First-principles data

Within r2SCAN meta-GGA, Ga solute atom at the [1-10]-axis Σ3 symmetric tilt CSL boundary on the (112) plane of bcc Mo (substituting for Mo 1.4 Å from the boundary plane, one solute atom per 0.73 nm²) (remark: this method missed its lab check) is found to have an E_seg relative to a substitutional site in bulk Mo (negative if bound) of -0.18 eV.